Simulation summary

r2SCAN meta-GGA run on MgFeO4 (space group Pnc2) finished: atomic volume = 9.9 Å³ per atom